Calculated properties

AgHg2Si2F13 (space group P-1)
functional: HSEsol
calculated band gap: 3.2 eV

AlZr6Ge (space group Fm-3m, #225)
functional: r2SCAN
formation energy: -0.3 eV/atom